Simulation summary

Within DFT-LDA, Al1 Au10 In1 Mn2 in I4/mmm, #139 (moments aligned ferromagnetically) is found to have a density of states N(E) averaged over approximately EF ± 0.4 eV of 0.502 states/eV per atom, an electron spin polarization in an energy window around EF of -38.41 % and a maximum site-projected spin moment of 3.927 μ_B.
Within DFT (PBEsol), Au1 In12 Pt1 Sr2 in I4/mmm, #139 is found to have a density of states N(E) averaged over approximately EF ± 0.4 eV of 0.318 states/eV per atom.
Ir1 Ni2 Pt1 Sc2 in C2/m, #12 was studied in BEEF-vdW, where its density of states N(E) averaged over approximately EF ± 0.4 eV equals 0.884 states/eV per atom.
Within r²SCAN+SOC, Au1 Pd2 Te6 in P-31m, #162 (P-31m ordering, 33% unlike pairs) is found to have a density of states N(E) averaged over approximately EF ± 0.4 eV of 0.518 states/eV per atom.
Within DFT-LDA, Rb3NiO2 in P42/mnm (spins ferromagnetic) is found to have a density of states N(E) averaged over approximately EF ± 0.4 eV of 0.481 states/eV per atom, an electron spin polarization in an energy window around EF of -95.98 % and a maximum site-projected spin moment of 0.739 μ_B.
Co1 Cu1 Pd1 Y4 in P2/m, #10 was studied in DFT (PBEsol), where its density of states N(E) averaged over approximately EF ± 0.4 eV equals 0.805 states/eV per atom, its G_VRH equals 26.93 GPa, its VRH Young's modulus equals 71.85 GPa, its polycrystalline Poisson's ratio ν (Hill average) equals 0.334, its longitudinal sound velocity vl (polycrystalline) equals 4.127 km s⁻¹ and its transverse sound velocity vt of the polycrystalline aggregate equals 2.060 km s⁻¹.
Mo5CrN6 in C2/m was studied in r²SCAN+rVV10, where its density of states N(E) averaged over approximately EF ± 0.4 eV equals 0.487 states/eV per atom, its electron spin polarization in an energy window around EF equals 6.73 % and its maximum site-projected spin moment equals 2.532 μ_B.
Within DFT (PBEsol), Ag8 In2 Pb1 Sb4 Sn1 in Cmmm, #65 (remark: doubtful) is found to have a density of states N(E) averaged over approximately EF ± 0.4 eV of 0.344 states/eV per atom.
Fe11 Mn1 Pd2 Pt2 in Amm2, #38 ((100) plane strained biaxially by -1.6%) was studied in DFT (PBEsol), where its density of states N(E) averaged over approximately EF ± 0.4 eV equals 1.112 states/eV per atom, its electron spin polarization in an energy window around EF equals -32.22 %, its maximum site-projected spin moment equals 3.164 μ_B, its strain energy per atom equals 4.479 meV per atom and its average in-plane stress (tensile positive) equals -3.727 GPa.
Within DFT (PBEsol), TaMoNiAl9 in R3 is found to have a density of states N(E) averaged over approximately EF ± 0.4 eV of 0.469 states/eV per atom.
Within HSE06 hybrid DFT, Al1 Ga2 N3 Zr6 in C2/m, #12 is found to have a density of states N(E) averaged over approximately EF ± 0.4 eV of 0.306 states/eV per atom.
Hf4MoN3 in P63/mmc was studied in AM05+SOC, where its density of states N(E) averaged over approximately EF ± 0.4 eV equals 0.566 states/eV per atom.